DFT results

When the iridium vacancy on the Ir/Si-terminated (010) face of IrSi in the MnP structure (ideal cut) is calculated with r²SCAN + transition-state theory with r²SCAN vibrations (remark: this method missed its lab check on pure metals' adatoms; the perfect crystal would probably distort at 0 K; a lower path may exist; this ideal face wouldn't be stable in equilibrium; the crystal distorts easily, so it may depend on the cell; may not be converged with the cell's size), the log10 of the surface diffusion coefficient for mass transport times layer thickness, δD_s in cm³/s, at 100 °C along [100] for the stoichiometric crystal is -35.5, the log10 of the surface diffusion coefficient for mass transport times layer thickness, δD_s in cm³/s, at 300 °C along [100] for the stoichiometric crystal is -26.8 and the log10 of the surface diffusion coefficient for mass transport times layer thickness, δD_s in cm³/s, at 400 °C along [100] for the stoichiometric crystal is -24.3.